Calculated properties

HSE06 hybrid DFT predicts that PbY2O4 (Fd-3m) has a computed E_gap of 4.10 eV.
r2SCAN+U+rVV10 predicts that Cs3V2Cl9 (P6_3/mmc) has an E_above_hull of 0.0 meV/atom and a mass density of 3.43 g/cm^3.